When ordered Mg₀.₅Zn₀.₅Ag (space group Fm-3m) is calculated with r2SCAN, the imaginary part of the interband dielectric function at 3 eV is 14 and the imaginary part of the interband dielectric function at 5 eV is 2.7.

When CsCl-type RhY is calculated with r2SCAN, the imaginary part of the interband dielectric function at 3 eV is 9.0 and the imaginary part of the interband dielectric function at 5 eV is 9.4.

We ran r²SCAN+rVV10 on CaLaTe2 (space group P63/mmc) and found that its imaginary part of the interband dielectric function at 0.5 eV is 0.13, its imaginary part of the interband dielectric function at 0.75 eV is 7.0, its imaginary part of the interband dielectric function at 1 eV is 16, its imaginary part of the interband dielectric function at 1.25 eV is 6.3, its imaginary part of the interband dielectric function at 1.5 eV is 9.6 and its imaginary part of the interband dielectric function at 2 eV is 1.8.

When NiSbAs (space group Pmn2₁) is calculated with r2SCAN, the imaginary part of the interband dielectric function at 3 eV is 19 and the imaginary part of the interband dielectric function at 5 eV is 7.8.

We ran r2SCAN on Sc₂YSe₄ (space group Cmcm) and found that its imaginary part of the interband dielectric function at 3 eV is 3.7 and its imaginary part of the interband dielectric function at 5 eV is 9.1.

We ran r2SCAN on Al₃Ir₂Sr₂ (space group C2/m) and found that its imaginary part of the interband dielectric function at 0.5 eV is 62, its imaginary part of the interband dielectric function at 0.75 eV is 42, its imaginary part of the interband dielectric function at 1 eV is 31, its imaginary part of the interband dielectric function at 1.25 eV is 25, its imaginary part of the interband dielectric function at 1.5 eV is 19 and its imaginary part of the interband dielectric function at 2 eV is 9.7.

When Al₃ScLa₂ (space group R-3m) is calculated with r2SCAN, the imaginary part of the interband dielectric function at 3 eV is 12 and the imaginary part of the interband dielectric function at 5 eV is 8.2.

When Sn₄Sr₃ (space group Cmcm) is calculated with r2SCAN, the imaginary part of the interband dielectric function at 3 eV is 13 and the imaginary part of the interband dielectric function at 5 eV is 4.8.

We ran r²SCAN+rVV10 on HgCdTeS (space group R3m) and found that its imaginary part of the interband dielectric function at 0.5 eV is 2.2, its imaginary part of the interband dielectric function at 0.75 eV is 1.7, its imaginary part of the interband dielectric function at 1 eV is 1.7, its imaginary part of the interband dielectric function at 1.25 eV is 1.8, its imaginary part of the interband dielectric function at 1.5 eV is 1.8 and its imaginary part of the interband dielectric function at 2 eV is 3.1.

We ran r2SCAN on Ta₅Ge₃C (space group P6₃/mcm) and found that its imaginary part of the interband dielectric function at 3 eV is 18 and its imaginary part of the interband dielectric function at 5 eV is 12.

We ran r2SCAN on Au₂Cu₂ZrMg₂Sc (space group P-4m2) and found that its imaginary part of the interband dielectric function at 0.5 eV is 72, its imaginary part of the interband dielectric function at 0.75 eV is 47, its imaginary part of the interband dielectric function at 1 eV is 27, its imaginary part of the interband dielectric function at 1.25 eV is 20, its imaginary part of the interband dielectric function at 1.5 eV is 14 and its imaginary part of the interband dielectric function at 2 eV is 11.

When Zr₂Hf (space group Cmcm) is calculated with r2SCAN, the imaginary part of the interband dielectric function at 0.5 eV is 32, the imaginary part of the interband dielectric function at 0.75 eV is 50, the imaginary part of the interband dielectric function at 1 eV is 43, the imaginary part of the interband dielectric function at 1.25 eV is 34, the imaginary part of the interband dielectric function at 1.5 eV is 36 and the imaginary part of the interband dielectric function at 2 eV is 28.

When Fe₃Mn (space group I4/mmm) is calculated with r2SCAN, the imaginary part of the interband dielectric function at 3 eV is 15 and the imaginary part of the interband dielectric function at 5 eV is 6.2.

We ran r2SCAN on Ir₅WTi₄ (space group P4/mmm) and found that its imaginary part of the interband dielectric function at 0.5 eV is 26, its imaginary part of the interband dielectric function at 0.75 eV is 15, its imaginary part of the interband dielectric function at 1 eV is 9.4, its imaginary part of the interband dielectric function at 1.25 eV is 10, its imaginary part of the interband dielectric function at 1.5 eV is 14 and its imaginary part of the interband dielectric function at 2 eV is 29.

When Al₃Ru₂Co (space group P4/mmm) is calculated with r2SCAN, the imaginary part of the interband dielectric function at 0.5 eV is 66, the imaginary part of the interband dielectric function at 0.75 eV is 31, the imaginary part of the interband dielectric function at 1 eV is 18, the imaginary part of the interband dielectric function at 1.25 eV is 15, the imaginary part of the interband dielectric function at 1.5 eV is 10 and the imaginary part of the interband dielectric function at 2 eV is 9.9.

When Lu (space group R-3m) is calculated with r2SCAN, the imaginary part of the interband dielectric function at 3 eV is 13 and the imaginary part of the interband dielectric function at 5 eV is 3.3.

We ran r2SCAN on CaCrFeC2 (space group I-4m2) and found that its imaginary part of the interband dielectric function at 0.5 eV is 23, its imaginary part of the interband dielectric function at 0.75 eV is 22, its imaginary part of the interband dielectric function at 1 eV is 17, its imaginary part of the interband dielectric function at 1.25 eV is 14, its imaginary part of the interband dielectric function at 1.5 eV is 17 and its imaginary part of the interband dielectric function at 2 eV is 9.9.

We ran r2SCAN on La₄CO₃ (space group Cmmm) and found that its imaginary part of the interband dielectric function at 0.5 eV is 9.0, its imaginary part of the interband dielectric function at 0.75 eV is 3.7, its imaginary part of the interband dielectric function at 1 eV is 1.7, its imaginary part of the interband dielectric function at 1.25 eV is 1.0, its imaginary part of the interband dielectric function at 1.5 eV is 2.1 and its imaginary part of the interband dielectric function at 2 eV is 3.9.

When NbY₂C₂ (space group C2/c) is calculated with r2SCAN, the imaginary part of the interband dielectric function at 0.5 eV is 30, the imaginary part of the interband dielectric function at 0.75 eV is 32, the imaginary part of the interband dielectric function at 1 eV is 22, the imaginary part of the interband dielectric function at 1.25 eV is 17, the imaginary part of the interband dielectric function at 1.5 eV is 13 and the imaginary part of the interband dielectric function at 2 eV is 8.2.

We ran r2SCAN on ordered LaGa₀.₅Al₃.₅ (space group P4mm) and found that its imaginary part of the interband dielectric function at 3 eV is 22 and its imaginary part of the interband dielectric function at 5 eV is 7.2.

We ran r2SCAN on BaPt2Zn2 (space group I4/mmm) and found that its imaginary part of the interband dielectric function at 3 eV is 13 and its imaginary part of the interband dielectric function at 5 eV is 4.9.

We ran r²SCAN+rVV10 on PdBiTe (space group Pmn2₁) and found that its imaginary part of the interband dielectric function at 3 eV is 13 and its imaginary part of the interband dielectric function at 5 eV is 5.6.

We ran r2SCAN on BaPdZn2 (space group R-3m) and found that its imaginary part of the interband dielectric function at 0.5 eV is 42, its imaginary part of the interband dielectric function at 0.75 eV is 47, its imaginary part of the interband dielectric function at 1 eV is 25, its imaginary part of the interband dielectric function at 1.25 eV is 20, its imaginary part of the interband dielectric function at 1.5 eV is 14 and its imaginary part of the interband dielectric function at 2 eV is 9.5.

We ran r2SCAN on LaMg5Ni2 (space group Immm) and found that its imaginary part of the interband dielectric function at 3 eV is 7.1 and its imaginary part of the interband dielectric function at 5 eV is 3.4.